Computed values

Within PBE, an atomically thin sheet of GeSb2Se4 (remark: doubtful) is found to have a vacuum work function of 5.64 eV.
An atomically thin sheet of Re3S5Se was studied in PBEsol (remark: doubtful), where its vacuum work function equals 4.22 eV.
An atomically thin sheet of VSe2 (uniaxial Δa/a_0 = -1%, with a the shortest lattice vector) was studied in PBE (remark: not the ground state), where its vacuum work function equals 5.00 eV.
An atomically thin sheet of Re2S3Se was studied in HSE03 (remark: doubtful: this k-mesh is coarse for a metal), where its vacuum work function equals 4.81 eV.
Within PBEsol, a sheet of MoReTe4 (+2.4% uniaxial strain along a shortest lattice vector) is found to have a vacuum work function of 4.41 eV.
An atomically thin sheet of TiMoSe3Te was studied in WC (remark: doubtful), where its vacuum work function equals 5.53 eV.
An atomically thin sheet of TiSeTe (with the lattice vectors of HfSeTe) was studied in PBE (remark: doubtful), where its vacuum work function equals 4.93 eV.
A sheet of HfVSe4 (on the lattice of HfVS4) was studied in PBEsol, where its vacuum work function equals 5.14 eV.
An atomically thin sheet of HfSeTe was studied in LDA, where its vacuum work function equals 4.99 eV.
Within LDA, an atomically thin sheet of SnIn2Te4 is found to have a vacuum work function of 5.11 eV.
An atomically thin sheet of Zr2VWSe8 (in-plane ε_xx = ε_yy = +3.6%) was studied in PBEsol (remark: not the ground state), where its vacuum work function equals 5.25 eV.
Within r2SCAN, an atomically thin sheet of HfTaSe4 (in-plane ε_xx = ε_yy = +3%) is found to have a vacuum work function of 4.95 eV.
An atomically thin sheet of CuF2 (with the lattice vectors of AgF2) was studied in PBEsol (remark: doubtful), where its vacuum work function equals 7.14 eV.
Within PBE, an atomically thin sheet of MnFeCl4 is found to have a vacuum work function of 5.54 eV.
Within LDA+U, an atomically thin sheet of TaMoO4 (in-plane ε_xx = ε_yy = -0.75%) is found to have a vacuum work function of 7.73 eV.
Within PBE, an atomically thin sheet of WHfTe4 (with the lattice vectors of WMoTe4) is found to have a vacuum work function of 4.77 eV.
Within PBE, an atomically thin sheet of NbWTe4 (uniaxial strain ε_yy = +0.75%, y in-plane and ⊥ shortest lattice vector) is found to have a vacuum work function of 4.91 eV.
Within PBEsol, an atomically thin sheet of NiSBr is found to have a vacuum work function of 5.36 eV.
Within HSE06, a sheet of Ta3NbSe8 (remark: doubtful: this k-mesh is coarse for a metal) is found to have a vacuum work function of 4.97 eV.
An atomically thin sheet of InSbSe2Te (with the lattice vectors of BiSbSe2Te) was studied in LDA, where its vacuum work function equals 5.78 eV.
Within r2SCAN, an atomically thin sheet of TaWS2Se2 (uniaxial strain ε_yy = -1.6%, y in-plane and ⊥ shortest lattice vector) (remark: doubtful) is found to have a vacuum work function of 5.69 eV.
An atomically thin sheet of WMoS4 (uniaxial strain of +1.5% in the sheet plane, transverse to the shortest primitive vector, no Poisson relaxation) was studied in PBE+SOC, where its vacuum work function equals 5.67 eV.
An atomically thin sheet of HfTi2Se6 (uniaxial strain of +2.4% in the sheet plane, transverse to the shortest primitive vector, no Poisson relaxation) was studied in PBE, where its vacuum work function equals 5.22 eV.
An atomically thin sheet of FeBi2Se4 (in-plane ε_xx = ε_yy = +3%) was studied in WC, where its vacuum work function equals 4.95 eV.
Within PBE, an atomically thin sheet of NiSnO2Cl2 (uniaxial Δa/a_0 = -0.75%, with a the shortest lattice vector) (remark: doubtful) is found to have a vacuum work function of 4.69 eV.
An atomically thin sheet of Mo4SSeTe6 was studied in PBEsol (remark: doubtful), where its vacuum work function equals 4.77 eV.
Within PBE, a sheet of AgC12 (remark: doubtful) is found to have a vacuum work function of 4.04 eV.
Within PBEsol, an atomically thin sheet of ZrSnSe4 is found to have a vacuum work function of 5.83 eV.
Within LDA, an atomically thin sheet of Ta3NbS8 (in-plane ε_xx = ε_yy = +3%) is found to have a vacuum work function of 6.28 eV.
Within PBEsol, a sheet of WCrO6 (on the lattice of WMoO6) (remark: doubtful) is found to have a vacuum work function of 7.35 eV.
An atomically thin sheet of MnFeP2Se6 was studied in optB86b-vdW, where its vacuum work function equals 4.87 eV.
A sheet of TiSe2 was studied in HSE03 (remark: doubtful: this k-mesh is coarse for a metal), where its vacuum work function equals 5.22 eV.